First-principles data

crystal; space group; theory; result
Rb2TlSbO4; I-4; r²SCAN; "energy above hull 79 meV/atom; cohesive energy 3.63 eV/atom; density 5.20 g/cm³; formation energy with spin-orbit coupling -1.418 eV/atom"
Au2 Cu1; No. 12; r²SCAN; "permittivity at 633 nm (ε1) -9.4; permittivity at 633 nm (ε2) 7.0"
MnCoNiGe; F-43m; r²SCAN; "electrons per atom (filled shells, Ge 4s) 1.5; band centre from the Fermi level (filled shells, Ge 4s) -10.39 eV; electrons per atom (filled shells, Ge 4p) 3.4; band centre from the Fermi level (filled shells, Ge 4p) -4.96 eV"
Ag1 La1 O2; No. 194; r²SCAN; "mean Bader charge (Ag) 0.44 e; mean Bader charge (La) 2.13 e; mean Bader charge (O) -1.29 e"